GaCr3O (space group #221), P = 15 GPa | PBEsol | lowest Γ-point phonon frequency excluding acoustic modes (imaginary reported as negative): 76.69 cm⁻¹
Ag2CoAl (space group P4/mmm), at 2 GPa | EAM (force field) | lowest Γ-point phonon frequency excluding acoustic modes (imaginary reported as negative): 116.2 cm⁻¹
PdAgCu2 (space group P4/mmm) | PET-OMAD-S (machine-learned potential) | lowest Γ-point phonon frequency excluding acoustic modes (imaginary reported as negative): 118.8 cm⁻¹
MoSSe (space group #187), [11-20], [1-100] shear strain component = +6.75% | SevenNet-0+D3(BJ) (machine-learned potential) | lowest Γ-point phonon frequency excluding acoustic modes (imaginary reported as negative): 17.76 cm⁻¹
C15 ZrV2 (space group Fd-3m) | PBEsol | lowest Γ-point phonon frequency excluding acoustic modes (imaginary reported as negative): 127.5 cm⁻¹
scandium trichloride (space group #148), (0001) in-plane biaxial strain of +4.5%, no out-of-plane cell relaxation | PBE+D3(BJ) | lowest Γ-point phonon frequency excluding acoustic modes (imaginary reported as negative): 70.97 cm⁻¹
delafossite AgAlO2 (space group R-3m), -2.4% uniaxial strain along [0001] | PBEsol | lowest Γ-point phonon frequency excluding acoustic modes (imaginary reported as negative): 97.54 cm⁻¹
In2Cu (space group Fm-3m), +0.8% uniaxial strain along [001] | LDA | lowest Γ-point phonon frequency excluding acoustic modes (imaginary reported as negative): 122.4 cm⁻¹